Calculated properties

According to DD-PBE0 on HSE06 geometries, the Ti$_\text{Zr}$–V$_\text{O}$ center in monoclinic zirconium(IV) oxide (charge +1, spin 1/2, on the O site with 3 Zr at a mean 2.09 Å, about C1 symmetry, nucleus: Ti with 6 O at 1.95 to 2.33 Å, part of the defect and with the most spin) (remark: not checked against measurements) has a ⁴⁷Ti QCC of -37.7 MHz.

According to PBEsol on r2SCAN+rVV10 geometries, Nd/Al co-doped CaTiO$_{3}$ perovskite (1 Nd replacing Ca and 1 Al replacing Ti per 8 f.u.) (one special quasirandom structure, stress-free, space group P1, pseudo-cubic axes ordered a ≤ b ≤ c) (remark: this method missed its lab check) has an electronic dielectric constant along a of 5.92, an ε^∞_bb of 5.96 and a high-frequency dielectric constant along c of 5.89.

According to r2SCAN, an In atom (neighbours O at 2.06, 2.07, 2.11, 2.16 and 2.33 Å; nearest metal In at 3.02 Å; 4.61 Å from the defect) at an O vacancy holding one H (charge 0; as H on metal; the missing O was bonded to 1 In, 1 Ga and 1 Zn; nearest metals Zn at 1.7 Å, Ga at 1.8 Å, In at 2.3 Å, Zn at 3.4 Å and Zn at 3.5 Å) in a-In–Ga–Zn–O with cation ratio In:Ga:Zn = 5:1:6 (remark: a learned potential made the glass; it may ionize in a larger cell; this form is never the stable one in HSE06) has a s-channel spin population in the atom's projector augmented-wave sphere of 0.002 electrons, an α minus β p-electron population in the atom's PAW sphere of 0.000 electrons and an atomic d spin population ρ$_{d}$ within the PAW radius of 0.000 electrons.

At the harmonic transition-state theory on r2SCAN+rVV10//rev-vdW-DF2 level, the reaction N2* → 2 N* on Si/Ti-terminated Ti5Si3(0001) (remark: the same calculation in rev-vdW-DF2 missed its lab check on barriers; run without spin, with rev-vdW-DF2's change with spin added; the program warned about an electronic state) shows a log10 of the rate constant of the forward reaction in s⁻¹ at 200 °C of 5.5, a log10 of the rate constant of the forward reaction in s⁻¹ at 300 °C of 6.9, a log10 of the rate constant of the forward reaction in s⁻¹ at 400 °C of 7.8 and a log10 of the reaction probability per incident gas molecule at 300 °C of 0.0.

According to HSE06 on r2SCAN geometries, a Zn atom (bonded to 4 O at 1.90 to 2.02 Å) (the lower in coupling of 2 such) in a-In–Ga–Zn–O with cation ratio In:Ga:Zn = 2:1:3 (quenched structure 3, no defects) (remark: such values missed their lab check; a learned potential made the glass) has a ⁶⁷Zn NMR quadrupolar coupling parameter C_Q of -20.3 MHz.

According to PBEsol on r2SCAN geometries, Os migration by the vacancy mechanism in TaSi2 (P6222) (on Ta's site, paired with a vacancy of Ta, rich limits set by the pure elements or spontaneous vacancies, ignoring other compounds) (remark: the same calculation in r2SCAN missed its lab check; an upper bound; diffusion in real samples may be far faster) has a diffusion activation energy at the equilibrium vacancy concentration under Ta-rich conditions of 8.82 eV and a diffusion activation energy at the equilibrium vacancy concentration under Si-rich conditions of 7.07 eV.

According to PBE0-D3(BJ)//ωB97X-D3(BJ), the post-reaction adduct of the vapor-phase protonolysis Nb(N(CH$_{3}$)$_{2}$)5 + H$_{2}$O$_{2}$ → Nb(N(CH$_{3}$)$_{2}$)4(OOH) + HN(CH$_{3}$)$_{2}$ (S = 0) (remark: not checked against measurements) has a H − H(separated reactants) at 298 K of -127.1 kJ/mol.

According to harmonic transition-state theory on r2SCAN+rVV10//rev-vdW-DF2, the reaction Ni(CH2CHCH2)2* → Ni(CH2CHCH2)(CH2CCH2)* + H* on Ni-terminated δ-Ni2Si(100) (axes b < a < c) precovered with 2.9 N(CH3)2 per nm² (1.05 nm² cell) (remark: the same calculation in rev-vdW-DF2 missed its lab check on clean surfaces' barriers; the layer rearranges into a higher form than its reference, and a lower one may exist; may be too fast, as any rise to the separated fragments isn't counted) has a log10 of the unblocked reaction probability per gas-surface encounter at 300 °C (no blocking by the layer) of 0.0.

According to TASK on r2SCAN geometries, vanadium-doped P6₃mc ZnO with 1.39% substitution on the zinc sublattice (5.9×10²⁰ dopant atoms/cm³) (periodically repeated neutral dopants, lattice constants fixed at the undoped r2SCAN values, no SOC) (remark: not checked against measurements) has a calculated average majority-spin in-gap impurity band energy relative to the VBM of 1.47 eV, a calculated E$_{bottom}$(in-gap impurity band, majority spin) − E$_{V}$ of 1.47 eV, a calculated highest energy of the dopant-induced gap band in the majority spin channel with respect to the VBM of 1.48 eV, a degree of filling of the spin-majority impurity band in the forbidden gap of 100 %, an in-gap IB weight on V (majority spin, ↑) of 81 % and a projection of the spin-up (majority) in-gap impurity band onto the atoms adjacent to V of 12 %.

According to a mean-field microkinetic model on rev-vdW-DF2 (worse than guessing on published processes), thermal ALD of Ni2Al3 on Al-terminated Ni2Al3(10-11) from Ni(iPr-dad)2, then Al(CH3)3, then H2 (doses: 10 Pa for 2 s then 100 Pa for 10 s then 100 Pa for 10 s, with 5 s purges, iPr-dad: 1,4-diisopropyl-1,4-diazabutadiene) (remark: this model missed its lab check; the precursor already loosens a ligand as it lands; the model has no sink for the precursor's carbon, so any that stays limits growth; saturation is unsure, as dense layers rebuild the surface; no growth of Ni2Al3, with solid C favoured; that may be false, as this functional puts deposition too far uphill) has a net Al deposition per ALD cycle at 300 °C of 0.00 atoms/nm² and a net Ni deposition per ALD cycle at 300 °C of 0.00 atoms/nm².

According to harmonic transition-state theory on RPBE//rev-vdW-DF2, the reaction HCOOH* → COOH* + H* on Ru(10-15) precovered with 1.8 (EtCp) per nm² (1.69 nm² cell) (remark: the saddle is mainly another motion than the bond's breaking) has a log10 of the reverse rate constant in s⁻¹ at 300 °C, per site at unit coverages of 5.1.

According to RPBE on rescaled r2SCAN geometries, an additional O atom in a-TiSi (averaged over supercells, half-occupancy condition for the most stable site with an ideal triplet O$_{2}$ gas) (remark: not checked against measurements; a site's energy may be too low, if the glass itself settled; a most stable site has a host atom moved to another place, and a lower one may have been missed; a learned potential made the glass) has a log10 of the gas pressure in bar at 25 °C of -105.2, a log10 of the gas pressure in bar at 100 °C of -82.2 and a log10 of the gas pressure in bar at 400 °C of -41.4.

At the RPBE level, Ta solute atom in the Σ9 (114)/[1-10] symmetric tilt GB of face-centred cubic Cu (solute concentration at the boundary of 1 atom/1.08 nm²) (remark: the same calculation in r2SCAN missed its lab check) shows an E$_{seg}$,min (from a bulk Cu substitutional site, negative if bound) of -0.45 eV.

According to RPBE ΔSCF on r2SCAN+rVV10 geometries, an Al atom (bonded to 2 C and Cl, and to N of the surface) of intact adsorbed AlMe2Cl on NH/TiN(111) (1 ML, bulk-continuation N sites) (surface coverage 1.08 nm⁻²) (remark: not checked against measurements; an idealized termination; a bond of the surface opens) has a ΔBE(Al 2p3/2) vs. Al bonded to 2 C and Cl in AlMe2Cl(g) (adsorbate-free surface work function added) of -4.96 eV.

At the RPBE//r2SCAN+rVV10 level, the ligand transfer F* + B(CH3)3 → CH3* + BF(CH3)2, which hands CH3 to a top Mg atom (originally bonded to 5 F) on MgF2(110) (1.58 nm² cell) (remark: r2SCAN+rVV10 missed its lab check on barriers; a lower path may exist; the product has a lower form) shows a max_(i<j) (E$_{j}$ − E$_{i}$) along the reaction path, including desorption of 2.41 eV.

According to rev-vdW-DF2, the step SiCl$_{4}$* → SiCl$_{3}$* + Cl* on Cp-precovered CoSi(100) (Co/Si termination, 1.9 Cp nm⁻²) (lateral cell area: 1.56 nm²) (remark: this method missed its lab check on clean surfaces' barriers; DFT didn't follow the whole path; the clean surface's cell may differ in width) has a TS energy shift, covered minus clean surface, gas-referenced of -0.23 eV.

At the HSE06 (relaxed in HSE06) level, Cl interstitial in amorphous In-Ga-Zn-O (In:Ga:Zn = 2:1:2) (at a site where it sits at charge -1 as a chloride ion, Cl bonded to Zn at 2.36 Å, Zn at 2.46 Å and In at 2.64 Å, E$_{F}$ at the CBM, referenced to ½Cl$_{2}$) (remark: a learned potential made the glass; not checked against measurements; one site in one model) shows a formation energy in charge state -1 of -0.28 eV.

At the r2SCAN+rVV10 level, a free-standing Hf$_{0.5}$Zr$_{0.5}$O$_{2}$ slab (parent phase: monoclinic P21/c, orientation: (010), cation layers: 6) (plane-by-plane Hf/Zr alternation, 1 × (3 O exchanged for 2 N) per surface, cell area 27 Å²) (remark: not checked against measurements; the k-mesh can miss a band edge) shows a bulk-referenced EA on the higher-vacuum-level side of the slab of 1.97 eV.

According to RPBE ΔSCF on r2SCAN+rVV10 geometries, a C atom (bonded to 2 O and C, and to Ta of the surface) of intact adsorbed acetic acid on bare Ta(110) surface (surface coverage 0.81 nm⁻²) (remark: at best metastable, as a reacted form is lower) has a C 1s BE (vs. E$_{F}$, one-point calibration to experiment) of 287.05 eV.

At the r2SCAN molecular dynamics level, the recoil ejection of GeBr from the surface of pristine Ge(100) in the p(2×2) buckled-dimer reconstruction after an uptake of 6.3 Br atoms nm⁻² (T = 0 K, supercell area 1.28 nm², one trajectory following a 7.012 eV outward normal recoil of the whole GeBr species, with its Ge atom 2.18 Å deeper than the topmost atom and 3 Ge–Ge bonds to the surface) shows a restoring force on GeBr at 17.18 fs of 2.63 eV/Å, a restoring force on GeBr at 39.28 fs of 3.38 eV/Å, a restoring force on GeBr at 60.11 fs of 1.99 eV/Å, a restoring force on GeBr at 88.26 fs of 1.24 eV/Å, a restoring force on GeBr at 118.31 fs of 1.15 eV/Å and a restoring force on GeBr at 154.31 fs of 0.82 eV/Å.

At the rev-vdW-DF2 level, an ordered monolayer of the silanetriol C18H40O3Si (O-H* + R-Si(OH)3 → O-Si(OH)2R* + H2O, R = octadecyl) on hydroxylated monoclinic HfO$_{2}$(-111) with terminal and bridging OH densities of 2.3 and 2.3 nm⁻² respectively (2.29 molecules/nm², 1 per cell) (remark: this kind of calculation missed its lab check; such changes were mostly too negative; the silanes aren't cross-linked; protons moved, so the layer isn't quite the equation's product; includes a rearrangement of the surface) shows a Φ$_{coated}$ − Φ$_{uncoated}$ (step in E$_{vac}$ at zero band bending) of -1.31 eV.

At the HSE06 (partly with r2SCAN force constants) + T-matrix level, Zn$_\text{i}$ in 4H-carborundum (4H phase, in the +2 charge state) (remark: not checked against measurements; the defect's scattering is probably a little low; a charged defect's resonance can depend on the cell's size) shows a lowest resonant phonon-scattering frequency, sharp or broad, from the scattering phase shifts of 5.5 THz.

At the RPBE level, Ga diffusion along the coincidence interface of Ru(0001) with Ti-terminated TiN(111) (matched at 16:13 surface cells, rotated by 13.9°, TiN strained by 0.3% and 0.3%) (remark: the same calculation in r2SCAN missed its lab check; an idealized interface) shows a segregation energy relative to the most stable site in bulk Ru (negative = favourable) of -0.49 eV.

According to harmonic transition-state theory on RPBE//rev-vdW-DF2, the reaction SiF3N(CH3)2* → N(CH3)2* + SiF3* on Co/Si-terminated CoSi2(110) (remark: a lower path, on which other bonds change too, may exist; the reactant is unbound in this method, so this means little) has a log10 of the rate constant of the forward reaction in s⁻¹ at 200 °C of 2.4, a log10 of the rate constant of the forward reaction in s⁻¹ at 300 °C of 4.1 and a log10 of the rate constant of the forward reaction in s⁻¹ at 400 °C of 5.3.